First-principles data

Formula & Symmetry & Functional & Result & observed \\
\hline
BaTiSe3 & P63mc & r²SCAN+rVV10 & cell volume per atom 25.9 Å³ per atom & - \\
Ba$_{2}$O$_{4}$Sb & I4/mmm & r²SCAN+rVV10 & bulk modulus K 110 GPa & - \\
Sr2NiF7 & C2/m & r²SCAN+U & theoretical bandgap 1.93 eV & - \\
Cs4Tc6S13 & C2/c & DFT-HSE06 & theoretical direct band gap 1.69 eV & - \\
H$_{6}$OSi$_{2}$ & P2$_{1}$ & r²SCAN+D4 & crystal density 1.24 g cm⁻³; energy relative to competing phases 54 meV atom⁻¹ & - \\
yttrium zinc germanide YZnGe & P6$_{3}$/mmc & DFT-r2SCAN & modulus of elasticity in shear 64 GPa; tensile modulus 154 GPa & - \\
rhombohedral lanthanum cobaltite & - & DFT-PBE & crystal density 7.24 g cm⁻³; energy relative to competing phases 18 meV atom⁻¹; cohesion energy 5.94 eV/atom; density of states at the Fermi level 0.20 per eV per atom & density = 7.3 g/cm³ (perovskite, from unit-cell volume) \\
cesium palladium arsenide Cs$_{2}$PdAs$_{2}$ & Cmcm & DFT-HSE06 & theoretical bandgap 1.41 eV & - \\